Calculated properties

At the PBEsol level, the band of the O-C stretch of CH2 bonded to C and O (the highest in wavenumber of 3 such; one mode per cell) at the reacting site after the step O-H* + Hf(OEt)4 → O-Hf(OEt)3* + EtOH on low-cristobalite SiO2(101) (single-silanol coverage: 4.9 nm⁻²) (computational cell 1.6 nm² in area) (remark: not checked against measurements; the product may have lower forms; rough, from few k-points) shows an infrared intensity (per cell, summed over both in-plane directions) of 230 km/mol.